Calculated properties

Formula	Case	Theory	Remark	Bader charge on the reacting Pd atom in the transition state [e]	Bader charge on the reacting Mo atom in the transition state [e]	Bader charge on the reacting Cl atom in the transition state [e]
pristine Pd(111) surface	reaction MoO2Cl2 → MoO2Cl* + Cl* (dissociative adsorption), 1.05 nm² cell	r2SCAN+rVV10	r2SCAN+rVV10's magnetism here may be an artefact	0.07	2.29	-0.47